First-principles data

compound	space group	functional	result
LaSi$_2$NbO$_8$	I-4m2	MACE-MPA-0 (machine-learned potential)	elastic constant C44 43.69 GPa; Poisson's ratio (Hill average) 0.349; longitudinal speed of sound in a polycrystal 7.079 km/s; transverse speed of sound in a polycrystal 3.413 km/s; elastic Debye temperature 495.5 K
LaBi3	Pm-3m	vdW-DF2	formation energy -0.41 eV per atom